First-principles data

wurtzite AlN (P63mc), (C_N + V_N) complex, charge +1, spin 1/2, about Cs symmetry, nucleus: Al with 4 N at 1.89 Å, 3.13 Å from the atom with the most spin by PBEsol on HSE06 geometries => quadrupole coupling eQVzz/h of ²⁷Al -0.85 MHz, net spin on the atom (in its Voronoi cell) 0.006 electrons